We ran PET-OMat-S (machine-learned potential) on WMo5N6 (space group C2/m) and found that its incompressibility is 348 GPa.
We ran DFT (PBEsol) on GaAlB2N4 (space group Cm) (-3% biaxial strain in the (100) plane) and found that its average volume per atom is 8 Å³ per atom.
When Ge6SiC5 (space group #8) is calculated with SevenNet-0 (machine-learned potential) (remark: doubtful: it relaxed to a cell whose proportions differ from the given one's by over 8%), the minimum optical phonon frequency ω_min at the Γ point (imaginary modes negative) is 78.59 cm^-1.
When GeSn2N4 (space group #11) is calculated with DFT (PBEsol), the average distance from the Sn site to its 4 nearest neighbors is 2.027 angstrom.